Simulation summary

DFT (r2SCAN) run on monoclinic Zn3Te2Se [Cc, No. 9], point defect Va_Zn⁰ finished: ΔM_tot per vacancy = 0.00 μB
DFT (r2SCAN) run on ilmenite CdSnO3, point defect Va_Cd⁰ finished: ΔM_tot per vacancy = 0.00 μB
DFT (r2SCAN) run on Ba3TaNbO7 [I4mm], neutral O vacancy finished: ΔM_tot per vacancy = 0.19 μB
DFT (r2SCAN) run on monoclinic mercury zinc telluride Hg2ZnTe3 [Cc, No. 9], point defect Va_Zn⁰ finished: ΔM_tot per vacancy = 0.00 μB
DFT (r2SCAN) run on orthorhombic potassium copper niobium selenide K2CuNbSe4 [Fddd, No. 70], point defect Va_Cu⁰ finished: ΔM_tot per vacancy = 0.00 μB
DFT (r2SCAN) run on orthorhombic intermetallic Ca2Ag5Zn5 [Pmmm, No. 47], point defect Va_Ca⁰ finished: ΔM_tot per vacancy = 0.00 μB
DFT (LDA) run on orthorhombic calcium indium nitride Ca2InN [Cmcm, No. 63], point defect Va_In⁰ finished: ΔM_tot per vacancy = 0.00 μB
DFT (r2SCAN) run on cubic intermetallic Hf4NiRh [F-43m, No. 216], point defect Va_Hf⁰ finished: ΔM_tot per vacancy = 0.00 μB
r²SCAN+rVV10 run on monoclinic silver cadmium aluminum telluride AgCdAlTe3 [Cm, No. 8], point defect Va_Ag⁰ finished: ΔM_tot per vacancy = 0.00 μB
r²SCAN+U run on tetragonal Li2GeVO5 [P4/nmm, No. 129], point defect Va_O⁰ finished: ΔM_tot per vacancy = 0.00 μB
r²SCAN+rVV10 run on orthorhombic indium selenide In4Se3 [Pnnm, No. 58], point defect Va_In⁰ finished: ΔM_tot per vacancy = 0.00 μB
r²SCAN+rVV10 run on tetragonal silver mercury indium telluride AgHg2InTe4 [I-42m, No. 121], point defect Va_Ag⁰ finished: ΔM_tot per vacancy = 0.00 μB
hybrid DFT (HSE06) run on monoclinic Sr2LaSbO6 [P21/c, No. 14], point defect Va_O⁰ finished: ΔM_tot per vacancy = 0.00 μB
DFT (r2SCAN) run on orthorhombic MgAl2GeN4 [Pmn21, No. 31], point defect Va_N⁰ finished: ΔM_tot per vacancy = 1 μB
DFT (r2SCAN) run on tetragonal intermetallic Fe3Co4Al [P4/mmm, No. 123], point defect Va_Co⁰ finished: ΔM_tot per vacancy = -2.81 μB
DFT (r2SCAN) run on BaZn2As2 [P-3m1], neutral Zn vacancy finished: ΔM_tot per vacancy = 0.00 μB